With r2SCAN+rVV10, we obtain for a free-standing (101) slab of tetragonal (P42/nmc) HfO2 with 6 cation layers (indexed on a 3.6 × 3.6 × 5.2 Å cell, bare, doped with 1 N for O and 1 F for O per 45 Å² cell, dopants in the second cation layer) (remark: not checked against measurements; includes the doped film's leaving its phase) a mean number of cations bound to F of 3, an average F bond length of 2.220 Å, a ⟨q_Bader⟩ of F of -0.81 e, a mean number of cations bound to N of 4, an average N bond length of 2.090 Å and a ⟨q_Bader⟩ of N of -1.64 e.